Calculated properties

| Compound | System | Functional | Remark | Thermodynamically stable charge state at E_F = E_VBM of orthorhombic Hf0.5Zr0.5O2 [e] | Stable charge state with the Fermi level at the CBM of orthorhombic Hf0.5Zr0.5O2 [e] |
|---|---|---|---|---|---|
| an O vacancy with added N near the interface of orthorhombic Hf0.5Zr0.5O2(100) on amorphous Al2O3 | 0.7 Å into the amorphous Al2O3 from interface 1 | HISS | one site in one model; shallow levels aren't counted; the passivant doesn't stay bonded at the defect; the defect moves or rebonds away from this site; includes a wider rearrangement of the stack; a more oxidized form may be more stable | 5 | -1 |